Calculated properties

SrMn(PO4)2 (space group C2/m) (element: O, face: (0 0 1)) was studied in r2SCAN+U, where its O vacancy formation energy E_vac at the surface equals 3.05 eV.
Within r2SCAN+rVV10, Ag13 Te1 (space group P3) is found to have an average volume per atom of 18.6 Å³/atom.
Within r2SCAN, Au5 Zn1 (space group Cmmm) is found to have a crystal density of 17.11 g/cm3, an energy relative to the most stable decomposition products of 10 meV atom⁻¹, a cohesive energy of 3.19 eV atom⁻¹ and a density of states at the Fermi level of 0.30 per eV per atom.
a (0001)-oriented Co1 Cr1 Nb1 Ni1 O6 surface (space group R-3) (slab: large) was studied in the study of adsorption in HSE06+D4 (starting from r2SCAN+rVV10's structures), where its ΔE_ads(CO) at the HSE06-D4 level equals -0.93 eV.
Within r2SCAN, L21 YAu2In is found to have a compression modulus of 102 GPa.
Hf3 O8 Zr1 (space group P-42m) was studied in r2SCAN, where its εs equals 74.7.
Na3AuTe2Br12 (space group P-1) was studied in r2SCAN+rVV10, where its total magnetic moment per atom equals 0.00 μB per atom.
Within r2SCAN, Nd6GeV5O24 (space group Imm2) (remark: 4f moments left out; the magnetic order is undecided) is found to have a highest magnetic moment on any atom of 0.17 Bohr magnetons, a Js of 0.02 T and an energy advantage of parallel spin alignment over the best alternative arrangement of 0.0 meV per magnetic atom.
As1 O8 Tl2 V1 (space group Amm2) was studied in r2SCAN+rVV10, where its Fröhlich αe equals 1.60, its large electron polaron binding energy equals 79.9 meV, its effective mass of the large electron polaron equals 0.532 m0, its hole Fröhlich coupling constant α equals 3.50, its Eb of the large hole polaron equals 180.0 meV and its effective mass of the large hole polaron equals 4.237 m0.
Within r2SCAN+rVV10, CuMg4O5 (space group I4/m) is found to have a compression modulus of 173 GPa.
Within HSE06, AcP (space group Fm-3m) is found to have a calculated smallest direct gap of 0.72 eV.
Within PBEsol, the (10-12) surface of HfTi2SbN2 (space group P63/mmc) is found to have a work function φ of 3.40 eV.
Gd1 K1 O2 (space group R-3m) was studied in HSE06, where its calculated smallest direct gap equals 5.34 eV and its calculated band gap with SOC equals 5.25 eV.
Within r2SCAN+rVV10, Bi1 La1 Sr1 Te1 (space group F-43m) is found to have a total magnetic moment per atom of 0.00 μB per atom.
Within r2SCAN, the (116) surface of Mg3Pt17Ga4 (space group I4/mmm) is found to have a work function φ of 4.87 eV.
Hf15 O48 W1 Zn16 (space group R3) was studied in HSE06, where its calculated band gap equals 1.84 eV.
Within HSE06 with spin-orbit coupling, ZnAl2GeAs4 (space group I-42m) is found to have a calculated band gap of 1.51 eV.
Within r2SCAN, La3Lu2Ga3O12 garnet is found to have an Eb (hydrogenic donor) of 36.85 meV, an aB* of a hydrogen-like donor of 12.9 Å and an effective static dielectric constant seen by a point charge of 15.0.
Within r2SCAN+rVV10, I2 Li4 Mg1 Si1 Te4 (space group C222) is found to have a crystal density of 3.82 g/cm3, an energy relative to the most stable decomposition products of 30 meV atom⁻¹ and a cohesive energy of 3.09 eV atom⁻¹.
O1 S4 Zn5 (space group I-4) was studied in r2SCAN, where its total magnetic moment per atom equals 0.00 μB per atom.
Within r2SCAN, a (001)-oriented F1 Ga3 Mn1 Nb12 O35 surface (space group P1) (remark: may be polar) is found to have a γ_surf of 0.79 J m⁻².
Within r2SCAN, Ge3 Os8 Ti5 (space group Pm-3m) is found to have a compression modulus of 274 GPa.
Within r2SCAN+U+rVV10, LaCu2O4 (space group C2/c) (remark: the magnetic order is undecided) is found to have a total magnetic moment per atom of 0.14 μB per atom.
Within r2SCAN, Al3 Be4 Ca2 Cu3 (space group Cmmm) is found to have an average volume per atom of 14.7 Å³/atom.